crystal & symmetry & case & method & remark & result \\
\hline
gas-phase dissociative electron attachment e⁻ + PtF(acac) → Pt(acac)⁻ + F & - & acac: acetylacetonato & ωB97M-V//ωB97X-D3(BJ) & not checked against measurements & thermochemical threshold energy at 0 K 3.33 eV \\
I(ads) on TaSi$_{2}$(10-12) (Si termination, Br precoverage 7.9 nm⁻²) & - & 1.53 nm² of surface per periodic cell & RPBE//rev-vdW-DF2 & the same calculation in rev-vdW-DF2 missed its lab check on clean surfaces; the surface itself rearranges; the layer rearranges into a higher form than its reference, and a lower one may exist; an adsorbed state may be short-lived; the layer has a lower arrangement that the search missed; may include a further rebuilding of the surface & adsorption energy (negative if bound) -0.74 eV; change in adsorption energy from the clean surface (positive if weaker) 1.29 eV \\
tetragonal (P42/nmc) HfO$_{2}$ with N on 1.56% and H on 1.56% of the anion sites & - & fully relaxed Hf$_{32}$O$_{62}$NH supercell & PBEsol & the same calculation in r2SCAN+rVV10 missed its lab check; functionals disagree widely & mean static permittivity (at fixed strain) 83.7; lowest principal static permittivity (at fixed strain) 18.6; middle principal static permittivity (at fixed strain) 108.5; highest principal static permittivity (at fixed strain) 124.1 \\
copper (Cu) & No. 225 & Ag-S complex formed by replacing two Cu atoms with one Ag and one S, periodic simulation cell of 108 sites & PBEsol on rescaled r2SCAN geometries & not checked against measurements; only an order of magnitude, with no vibrational entropy & log10 of the equilibrium pairing constant (the pairs' concentration over the product of the lone atoms', all per host atom, in dilute solution at 100 °C) 1.8; log10 of the equilibrium pairing constant (the pairs' concentration over the product of the lone atoms', all per host atom, in dilute solution at 400 °C) 1.7 \\
a-In–Ga–Zn–O with cation ratio In:Ga:Zn = 2:3:1 & - & O atom (bonded to 3 Ga; 3.57 Å from the defect) at an O vacancy (charge 0; the missing O was bonded to 2 In and 2 Ga; nearest metals In at 1.9 Å, Ga at 1.9 Å, Ga at 2.4 Å, In at 2.4 Å and In at 3.6 Å) & r2SCAN & not checked against measurements; a learned potential made the glass; with the core hole its sign may differ & initial-state O 1s binding-energy shift (relative to its element's mean in the defect-free film) 0.76 eV; initial-state O 1s binding-energy shift (relative to the same atom without the defect) 0.09 eV \\
m-hafnium dioxide & - & complex of interstitial Li and a vacant Hf site, net charge -1 e & r2SCAN & - & Bader charge of O (one atom 2.6 Å from the defect's centre) -1.32 e; Bader charge of Hf (mean over 2 atoms 3.2 Å from the defect's centre) 2.64 e; Bader charge of Hf (mean over 2 atoms 3.5 Å from the defect's centre) 2.65 e; Bader charge of O (mean over 2 atoms 3.5 Å from the defect's centre) -1.30 e; Bader charge of O (mean over 2 atoms 3.6 Å from the defect's centre) -1.29 e; Bader charge of Hf (one atom 3.6 Å from the defect's centre) 2.62 e \\
SiO$_{2}$(101) (α-cristobalite, single SiOH: 4.9 nm⁻²) & - & O atom (in BrHOSb; bonded to H and Sb; accepting an H bond from O, donating an H bond to O) of the adsorbed product of the step O-SbBr2* + H2O → O-SbBr(OH)* + HBr (earlier: SbBr3 binds at O-H and loses Br as HBr), surface coverage 0.61 nm⁻² & r2SCAN ΔSCF on r2SCAN+rVV10 geometries & its lab check passed, but had no case like this; the product may have lower forms; less sure, as electrons probably drifted into a level that the hole pulls down & core-level O 1s binding energy (from the vacuum level of the adsorbate-free surface, calibrated to one measured line) 537.80 eV; core-level O 1s binding-energy shift (relative to the substrate's own line) -0.17 eV; final-state (screening) part of the O 1s shift (relative to the substrate's own line) -0.43 eV \\
h-boron nitride & - & B antisite on the N site, spin magnetic moments of 1 and 0 μB in charge states -1 and -2, respectively & HISS & such values missed their lab check & vertical photoionization energy (electron release from charge -2) 2.27 eV; vertical emission energy if radiative (hole capture at charge -2) 3.99 eV \\
parallel-plate capacitor of wurtzite-type Al$_{0.67}$Sc$_{0.33}$N(0001) with both Mo(110) plates grounded & - & 8 cation planes thick, ordered alloy with zigzag chains of the rarer cation, bcc Mo strained to fit the film, abrupt single-domain model, with W in place of the metal of the electrode's first plane at its top interface, polarized away from the top interface, at the interface that the polarization points toward & r2SCAN+rVV10 & not checked against measurements & areal density of contacts from the film's N to the electrode's Mo 1.2 per nm²; shortest length of contacts from the film's N to the electrode's Mo 2.64 Å; mean length of contacts from the film's N to the electrode's Mo 2.64 Å; areal density of contacts from the film's Al to the electrode's Mo 14.5 per nm²; shortest length of contacts from the film's Al to the electrode's Mo 2.76 Å; mean length of contacts from the film's Al to the electrode's Mo 2.91 Å \\
one Zn atom on free-standing monolayer 1H-WSe2 with O in place of one Se of the upper face & - & - & RPBE on r2SCAN+rVV10 geometries & the same calculation in r2SCAN+rVV10 missed its lab check & binding energy (at its deepest site, against the free atom, positive if bound) -0.22 eV; energy relative to the free atom (at the transition state for passing through) 5.01 eV; energy relative to an adatom on the pristine sheet (at its deepest site) 0.09 eV; energy relative to an adatom on the pristine sheet (at the transition state for passing through) 4.89 eV \\
a-GaZnO (Ga:Zn = 1:1) & - & O atom (of a hydroxyl; neighbours Ga at 1.98 Å (which has 5 O), Zn at 1.98 Å (4 O), Zn at 2.00 Å (4 O); H at 1.019 Å; 1.02 Å from the defect) at interstitial H (charge +1; as a hydroxyl; nearest metals Zn at 2.3 Å, Ga at 2.3 Å, Zn at 2.4 Å, Ga at 2.6 Å and Ga at 2.6 Å), convolved with a 1 eV broadening function, energies calibrated on the observed peak of ZnO & r2SCAN with a full core hole & such values missed their lab check; a learned potential made the glass & onset of the O K-edge absorption (where the cross-section reaches 0.25 Mb) 534.03 eV; centroid of the O K-edge absorption (over 528 to 548 eV) 540.03 eV; peak energy of the O K-edge absorption (the only peak) 538.7 eV \\
extra O atom at an interstitial site near the SiO$_{2}$/Si$_{3}$N$_{4}$ interface & - & on the a-Si$_{3}$N$_{4}$ side, 1.5 Å from interface 2, bonds to Si: 3 at charge +2, 2 at charge -2 & HSE06 & one site in one model; the defect moves or rebonds away from this site & net spin moment (charge state +2) 0.00 μB; length of the O atom's shortest bond, to Si (charge state +2) 1.723 Å; intrinsic atomic orbital (IAO) charge of the O atom (charge state +2) -0.81 e \\